Calculated properties

G0W0@r2SCAN + r2SCAN relaxation energies gives As_Zn in magnesium zinc selenide (MgZn7Se8) in F-43m (an ordered alloy, on the 4b site with 4 Se neighbours at a mean 2.47 Å) (remark: the host's gap may be too narrow; not converged with the cell's size; not checked against measurements) a (+1/0) level relative to the valence band maximum of 2.07 eV and a (0/-1) level relative to the valence band maximum of 2.33 eV.